compound	symmetry	case	theory	theoretical E_gap [eV]	lab value
In6AlP5As2	R3m	-	revPBE	0.19	-
cadmium chloride (CdCl2)	P-3m1	-	PBE+D3(BJ)	3.55	CdCl2 (phase not stated): band gap = 6.7 eV (35 K, approximate, onset of interband transition above exciton peak, reflectance)
FeZnSn8	C222	-	DFT (PBE)	0.00	-
Na2GaAlO4	P-3m1	constrained to the Cu2GaAlO4 lattice	hybrid DFT (HSE06)	3.60	-